SevenNet-0 (machine-learned potential) predicts that Co2Ni (space group Pnma) has a shear modulus (Hill average) of 64.70 GPa, a Young's modulus (Hill average) of 171.2 GPa, a highest zone-centre vibration of the computed cell of 256.8 cm⁻¹, a Poisson's ratio (Hill average) of 0.324, a longitudinal speed of sound in a polycrystal of 5.256 km/s and a transverse speed of sound in a polycrystal of 2.685 km/s.